Calculated properties

wolframite-type ScTaO$_4$, Sc-site Y, substituted fraction x = 1/4 by r2SCAN meta-GGA -> theoretical widest gap near the Fermi level 4.675 eV, theoretical gap between filled and empty levels 4.675 eV
NbSi$_7$N$_8$O$_4$ in P1, triclinic, far configuration by HISS (remark: doubtful) -> theoretical widest gap near the Fermi level 2.773 eV
PdAg2F5 in P-1, neutral F vacancy (site 3 of 3), 32-atom cell by LC-ωPBE (remark: doubtful) -> theoretical widest gap near the Fermi level 7.579 eV
Sc2GeSb2Te7 in P-3m1, neutral O interstitial, 36-atom cell by HSE06 hybrid DFT -> theoretical widest gap near the Fermi level 0.571 eV, theoretical gap between filled and empty levels 0.571 eV
Y$_2$C$_3$N$_6$ in C2/m, monoclinic, Y-site Cd, substituted fraction x = 1/8 by HISS (remark: doubtful: the cell isn't fully relaxed) -> theoretical widest gap near the Fermi level 2.784 eV, theoretical gap between filled and empty levels 1.325 eV, net spin moment of the cell 1 μB, largest spin moment on one atom 0.259 μB
MgCrP$_2$O$_7$ in C2, monoclinic, P-site As, 12.5% As doping by HSE06 hybrid DFT -> theoretical widest gap near the Fermi level 3.974 eV, theoretical gap between filled and empty levels 3.974 eV, net spin moment of the cell 16 μB, largest spin moment on one atom 3.404 μB
Rb$_2$AcLaS$_4$ in P2/m, monoclinic by DD-RSH-CAM -> theoretical widest gap near the Fermi level 4.374 eV, theoretical gap between filled and empty levels 4.374 eV
ScAlTiO$_5$ in Cmc2$_1$, orthorhombic by DD-RSH-CAM -> theoretical widest gap near the Fermi level 6.840 eV, theoretical gap between filled and empty levels 6.840 eV
MgAg$_2$SnSe$_4$ in I$\bar{4}$2m, tetragonal, Sn-site Si, substituted fraction x = 1/4 by HSE06 hybrid DFT -> theoretical widest gap near the Fermi level 1.177 eV, theoretical gap between filled and empty levels 1.177 eV
Ba2ZrGeO6 in Fm-3m, neutral Zr vacancy, 40-atom cell by r2SCAN meta-GGA (remark: doubtful: the moment doesn't fit the electron count, so bands are partly filled on this k-mesh) -> theoretical widest gap near the Fermi level 4.491 eV, theoretical gap between filled and empty levels 0.000 eV
In$_3$GaAl$_2$P$_6$ in Pm, monoclinic, neutral Al on the P site (site 3 of 6), supercell of 24 atoms by HSE06 hybrid DFT -> theoretical widest gap near the Fermi level 0.503 eV, theoretical gap between filled and empty levels 0.000 eV
MgZnGa$_4$O$_8$ in C2/m, monoclinic by HISS -> theoretical widest gap near the Fermi level 4.740 eV, theoretical gap between filled and empty levels 4.740 eV [lab value: Zn0.5Mg0.5Ga2O4 (alloy, spinel, Fd-3m): band gap 4.75 eV (single crystal)]
hexagonal perovskite Ba$_5$Nb$_4$O$_{15}$, O-site P (site 3 of 3), substituted fraction x = 1/15 by DD-r2SCANH -> theoretical widest gap near the Fermi level 0.606 eV, theoretical gap between filled and empty levels 0.000 eV [lab value: undoped Ba5Nb4O15 (layered perovskite, P-3m1): band gap 3.85 eV]
Ag$_2$CdSiS$_3$Se in Cm, monoclinic by HSE06 hybrid DFT -> theoretical widest gap near the Fermi level 1.872 eV, theoretical gap between filled and empty levels 1.872 eV
Sb$_6$S$_2$Se$_4$Te$_3$ in P1, triclinic, neutral vacant Se site (site 1 of 4), supercell of 30 atoms by evGW@r2SCAN -> theoretical widest gap near the Fermi level 0.570 eV, theoretical gap between filled and empty levels 0.570 eV
Sc$_2$S$_3$ in Fddd, orthorhombic, Sc-site Y (site 1 of 2), substituted fraction x = 1/16 by HSE06 hybrid DFT -> theoretical widest gap near the Fermi level 2.008 eV, theoretical gap between filled and empty levels 2.008 eV [lab value: undoped Sc2S3 (Fddd): band gap 2.8 eV]